compound; method; remark; Allen–Feldman thermal conductivity κ_AF at T = 600 K [W/mK]
amorphous AsTeSe (atomic ratio As:Te:Se = 26:50:24); r2SCAN+rVV10; "a learned potential made the glass; this method failed its lab check; its conductivities tend to be low"; 0.132
amorphous Al–Si–Ca–O (28.3 at.% Al, 7.1 at.% Si, 3.9 at.% Ca and 60.6 at.% O); r2SCAN+rVV10; "a learned potential made the glass; this method failed its lab check; its conductivities tend to be low"; 1.50